First-principles data

bare Pt(111) slab, reaction C2H3O2* + H2 → AcOH + H* at a full inhibitor layer of acetic acid (bound by AcOH → C2H3O2* + ½ H2; 7.2 per nm²), slab cell with a surface area of 1.67 nm² / r²SCAN+rVV10 (remark: this method missed its lab check on layers' densities and losses; a bond of the adsorbed molecule is much longer than in the gas) / activation barrier (from the adsorbed state) 0.27 eV
a-Si₃N₄ surface at coverages of 4.3 nm⁻² for F and 4.3 nm⁻² for NH, reaction Ru(EtCp)2 → Ru(EtCp)* + EtCp* (opening one of the surface's Si-N bonds; Ru(EtCp)2 = bis(ethylcyclopentadienyl)ruthenium), slab cell with a surface area of 1.16 nm² / ωB97M-V//r²SCAN+rVV10 (remark: r2SCAN+rVV10 missed its lab check on barriers; crowded by its periodic images; its edge-sharing tetrahedra may be unusually reactive; one patch of a glass that a learned potential made; the slab has a lower form) / activation barrier (from the adsorbed state) 3.15 eV
amorphous SiO2 with 4.1 OH per nm², carrying the product of O-H* + Ru(cymene)(chd) → O-Ru(cymene)(chd·H)*, reaction Ru(cymene)(chd·H)* + H2 → RuH(cymene)* + chd·H2, 1.45 nm² cell / r²SCAN+rVV10 (remark: not checked against measurements; a higher saddle may lie on the way; a lower path may exist; a structure isn't fully relaxed; one patch of a glass that a learned potential made; the precursor's own reaction is doubtful; the slab has a lower form) / activation barrier (from the adsorbed state) 1.41 eV / transition-state energy (relative to the separated reactants) 1.28 eV
hydrogen-passivated Si₀.₅Ge₀.₅(100)-(2×1) surface with a single H on every dimer atom, reaction Ge-H* + Si3H8 → Ge-SiH(SiH3)2* + H2, slab cell with a surface area of 1.22 nm² / ωB97M-V//r²SCAN+rVV10 (remark: r2SCAN+rVV10 missed its lab check on barriers; one random arrangement of the alloy) / activation barrier (from the adsorbed state) 2.22 eV / transition-state energy (relative to the separated reactants) 1.59 eV
bare NiAl(110), reaction MoO2Cl2 → MoO2Cl2* (between the inhibitors) at a full inhibitor layer of butanethiol (bound by BuSH → C4H9S* + ½ H2; 6.5 per nm²), less one molecule per cell,, 0.92 nm² cell / rev-vdW-DF2//r²SCAN+rVV10 (remark: not checked against measurements; the adsorbed precursor is ionized, so this holds only at about one per cell; the reference layer relaxed to a lower form; the top may be a constrained point on the way into the layer) / activation barrier (from the adsorbed state) 0.94 eV
bare Ru(0001), reaction MoO2(acac)2 → MoO(acac)2* + O* (MoO2(acac)2 = bis(acetylacetonato)dioxomolybdenum), 1.57 nm² cell / rev-vdW-DF2//r²SCAN+rVV10 (remark: r2SCAN+rVV10 missed its lab check on barriers; a bond of the adsorbed molecule is much longer than in the gas; an unconfirmed saddle) / activation barrier (from the adsorbed state) 0.16 eV
hydroxylated monoclinic ZrO2(-111), with 4.5 bridging OH per nm², carrying the product of O-H* + Ru(PhEt)(Et-chd) → O-Ru(PhEt)(Et-chd·H)*, reaction Ru(PhEt)(Et-chd·H)* + H2 → RuH(PhEt)* + Et-chd·H2, slab cell with a surface area of 1.33 nm² / rev-vdW-DF2//r²SCAN+rVV10 (remark: not checked against measurements; a lower path may exist; its electronic state is in doubt; the saddle may be that of another motion) / activation barrier (from the adsorbed state) 1.54 eV / transition-state energy (relative to the separated reactants) 1.35 eV
bare Co(0001) slab, reaction Ru(PhEt)(Et-chd) → Ru(PhEt)* + Et-chd* (Ru(PhEt)(Et-chd) = (1-ethyl-1,4-cyclohexadiene)(ethylbenzene)ruthenium), slab cell with a surface area of 1.47 nm² / rev-vdW-DF2//r²SCAN+rVV10 (remark: r2SCAN+rVV10 missed its lab check on barriers; from a constrained structure, not a true saddle; the adsorbed molecule has a nearly broken bond) / activation barrier (from the adsorbed state) 1.23 eV
clean C54-TiSi₂(001), reaction Hf(MeCp)2Me2 → C14H19Hf* + H* (by C-H scission; Hf(MeCp)2Me2 = dimethylbis(methylcyclopentadienyl)hafnium), slab cell with a surface area of 1.57 nm² / r²SCAN+rVV10 (remark: this method missed its lab check on barriers; includes a rearrangement of the surface; the slab has a lower form) / activation barrier (from the adsorbed state) 0.93 eV
amorphous MoO3 with 4.1 OH per nm² (a model of molybdenum's native oxide), carrying the product of O-H* + Mo(NtBu)2(NMe2)2 → O-Mo(NtBu)2(NMe2)* + HNMe2, reaction Mo(NtBu)2(NMe2)* + H2 → MoH(NtBu)(NHtBu)(NMe2)*, 1.46 nm² cell / HSE06-D3(BJ)//r²SCAN+rVV10 (remark: not checked against measurements; from a constrained structure, not a true saddle; one patch of a glass that a learned potential made) / activation barrier (from the adsorbed state) 1.23 eV / transition-state energy (relative to the separated reactants) 1.12 eV
amorphous Ta₂O₅ with adsorbed O-Ru(EtCp)* (OH density 4.7 per nm²) from the reaction of Ru(EtCp)(NC4H4) with O-H* that releases pyrrole (C4H4NH), reaction Ru(EtCp)* + H2 → RuH* + EtCpH, slab cell with a surface area of 1.27 nm² / r²SCAN+rVV10 (remark: not checked against measurements; a lower path may exist; one patch of a glass that a learned potential made; the slab has a lower form) / activation barrier (from the adsorbed state) 1.33 eV / transition-state energy (relative to the separated reactants) 0.92 eV
non-crystalline HfO₂ with 6.7 surface OH groups per square nanometer, reaction O-H* + SiH3Cl → O-SiH3* + HCl, slab cell with a surface area of 1.19 nm² / HSE06-D3(BJ)//r²SCAN+rVV10 (remark: r2SCAN+rVV10 missed its lab check on barriers; a lower path may exist; one patch of a glass that a learned potential made; other bonds change too) / activation barrier (from the adsorbed state) 1.03 eV / transition-state energy (relative to the separated reactants) 0.21 eV
amorphous WO3 with 4.1 OH per nm² (a model of tungsten's native oxide), carrying the product of O-H* + Ru(EtCp)(NC4H4) → O-Ru(EtCp)* + pyrrole, reaction Ru(EtCp)* + H2 → RuH(EtCp)* + H* (with that H on an atom that held the fragment), slab cell with a surface area of 1.46 nm² / HSE06-D3(BJ)//r²SCAN+rVV10 (remark: not checked against measurements; includes a rearrangement of the surface; one patch of a glass that a learned potential made; the reference surface relaxed to a lower form) / activation barrier (from the adsorbed state) 1.54 eV
model Ru native oxide: disordered RuO₂ overlayer on Ru(0001), 3.8 OH per nm², reaction [C4H9S]* + MoCl5 → Cl* + [C4H9S]MoCl4 at a full inhibitor layer of butanethiol (bound by BuSH + OH* → C4H9S* + H2O; 3.8 per nm²), less one molecule per cell,, slab cell with a surface area of 1.57 nm² / r²SCAN+rVV10 (remark: not checked against measurements; from a constrained structure, not a true saddle; one patch of a glass that a learned potential made; the adsorbed precursor is ionized, so this holds only at about one per cell; the reference layer relaxed to a lower form) / activation barrier (from the adsorbed state) 0.22 eV
bare (100) face of TiC, reaction C4H9S* → C4H8 + SH* at a full inhibitor layer of butanethiol (bound by BuSH → C4H9S* + H*; 2.5 per nm²), slab cell with a surface area of 1.21 nm² / optB88-vdW//r²SCAN+rVV10 (remark: r2SCAN+rVV10 missed its lab check on layers' densities and losses) / activation barrier 1.35 eV
(110) face of silicon in which every outermost atom carries one hydrogen atom, reaction Si-H* + HfCp(NMe2)3 → Si-Hf(NMe2)3* + CpH (HfCp(NMe2)3 = (cyclopentadienyl)tris(dimethylamido)hafnium), slab cell with a surface area of 1.25 nm² / r²SCAN+rVV10 (remark: this method missed its lab check on barriers) / activation barrier (from the adsorbed state) 2.29 eV / transition-state energy (relative to the separated reactants) 1.69 eV
OH-covered wurtzite CoO(0001) (5.7 bridging OH/nm²) as a model for the native oxide on Co, reaction O-H* + Mo(NtBu)2(NMe2)2 → O-Mo(NtBu)2(NMe2)* + HNMe2 (Mo(NtBu)2(NMe2)2 = bis(tert-butylimido)bis(dimethylamido)molybdenum), slab cell with a surface area of 1.40 nm² / r²SCAN+rVV10 (remark: this method missed its lab check on barriers) / activation barrier (from the adsorbed state) 0.34 eV / transition-state energy (relative to the separated reactants) -1.59 eV
bare (100) face of TiN, reaction Ru(EtCp)(NC4H4) → Ru(EtCp)* + NC4H4* (Ru(EtCp)(NC4H4) = (ethylcyclopentadienyl)(pyrrolyl)ruthenium) at a full inhibitor layer of butanethiol (bound by BuSH → C4H9S* + ½ H2; 5.6 per nm²), slab cell with a surface area of 1.78 nm² / rev-vdW-DF2//r²SCAN+rVV10 (remark: not checked against measurements; from a constrained structure, not a true saddle; its electronic state is in doubt; the inhibitors move aside, over an unknown barrier; the reference layer relaxed to a lower form) / activation barrier (from the adsorbed state) 7.13 eV
amorphous Al2O3 with 7.2 OH per nm², carrying the product of O-H* + Mo(PhEt)2 → O-Mo(PhEt)(PhEt·H)*, reaction Mo(PhEt)(PhEt·H)* + H2 → Mo(PhEt·H)(H2)* + PhEt, 2.22 nm² cell / r²SCAN+rVV10 (remark: not checked against measurements; a lower path may exist; one patch of a glass that a learned potential made; the slab has a lower form) / activation barrier (from the adsorbed state) 1.15 eV / transition-state energy (relative to the separated reactants) 1.09 eV
AlN(0001), with NH2 on three in four of the top Al atoms and NH3 on the rest, carrying the product of Mo(C6H6)2 → Mo(C6H6)* + C6H6, reaction Mo(C6H6)* + H2 → Mo(H2)* + C6H6 (with the co-reactant's H-H bond parted), slab cell with a surface area of 1.00 nm² / optB88-vdW//r²SCAN+rVV10 (remark: not checked against measurements; a lower path may exist; from a constrained structure, not a true saddle; its electronic state is in doubt; the polar slab has an unscreened field; the precursor's own reaction is doubtful) / activation barrier (from the adsorbed state) 1.46 eV / transition-state energy (relative to the separated reactants) 1.38 eV
bare W-terminated (0001) surface of WC, reaction HfCp(NMe2)3 → Hf(C5H5)(NMe2)2* + NMe2* (HfCp(NMe2)3 = (cyclopentadienyl)tris(dimethylamido)hafnium), slab cell with a surface area of 0.88 nm² / optB88-vdW//r²SCAN+rVV10 (remark: r2SCAN+rVV10 missed its lab check on barriers; crowded by its periodic images) / activation barrier (from the adsorbed state) 0.98 eV / transition-state energy (relative to the separated reactants) -2.15 eV
bare Cu(111) slab, reaction Si(OH)(OtBu)3 → C12H27O4Si* + H* (by O-H scission; Si(OH)(OtBu)3 = tris(tert-butoxy)(hydroxy)silane), slab cell with a surface area of 1.48 nm² / RPBE//r²SCAN+rVV10 (remark: r2SCAN+rVV10 missed its lab check on barriers) / activation barrier (from the adsorbed state) 1.41 eV / transition-state energy (relative to the separated reactants) 2.20 eV
pristine tetragonal W₂N(001) adopting the β-Mo₂N structure, reaction Hf(NMe2)4 → C8H23HfN4* + H* (by C-H scission, on the surface's metal atoms; Hf(NMe2)4 = tetrakis(dimethylamido)hafnium), slab cell with a surface area of 1.46 nm² / r²SCAN+rVV10 (remark: this method missed its lab check on barriers; the slab has a lower form) / activation barrier (from the adsorbed state) 0.51 eV / transition-state energy (relative to the separated reactants) -4.36 eV
bare TaN(100), cubic phase, distorted, reaction hexyne → C6H9* + H* (by C-H scission, with the H going to the surface's N; hexyne = 3-hexyne), slab cell with a surface area of 1.54 nm² / optB88-vdW//r²SCAN+rVV10 (remark: r2SCAN+rVV10 missed its lab check on barriers; a structure isn't fully relaxed; its electronic state is in doubt; the ideal slab's distortion is peculiar to this cell) / activation barrier (from the adsorbed state) 1.55 eV / transition-state energy (relative to the separated reactants) -0.69 eV